{"compound": "Y3AlN4", "space_group": "P-43m", "system": "neutral aluminum monovacancy (VAl), 32-atom supercell", "method": "r2SCAN", "mean outward relaxation of the nearest neighbours around the defect [Å]": 1.155, "maximum change in position of a host atom [Å]": 1.155}
{"compound": "Ru5Pt", "space_group": "P-6m2", "system": "neutral ruthenium monovacancy (VRu) (site 3 of 3), 24-atom supercell at +1.5% equibiaxial strain parallel to (0001), Ru-rich growth conditions", "method": "PET-OMat-S (machine-learned potential)", "formation energy E_f [eV]": 3.0}
{"compound": "(001) ZrSnO4 surface", "space_group": "I41/amd", "system": "5.2-Å-thick slab", "method": "PBEsol", "surface energy σ [J/m^2]": 2.0}
{"compound": "BeGeP2", "space_group": "I-42d", "system": "lithium on the beryllium site (LiBe), 1 in every 8 substituted", "method": "revPBE", "remark": "doubtful: it includes the strain energy of another functional's geometry", "substitutional energy [eV]": 1.1}